Simulation summary

HSE06 run on LaRh2P2 in Cmme, Hf substituting for La, 1 in 6 finished: energy of substitution = 1.89 eV
optB88-vdW run on hexagonal GeSb4Te7 finished: computed max. energy gap near E_F = 0.206 eV, computed HOMO-LUMO energy gap ΔE_HL = 0.206 eV [observed: GeSb4Te7 (amorphous): optical gap 0.5 eV (film, optical transmission)]
HSE06 run on CoSc4 (101) surface in No. 87, 5.9 Å film finished: computed E_gap = 0.00 eV
HSE06 run on CoTa2 (100) surface in No. 140, 6.1 Å film finished: computed E_gap = 0.00 eV [observed: bulk CoTa2 (C16, I4/mcm): band gap 0 eV (a metal, no gap)]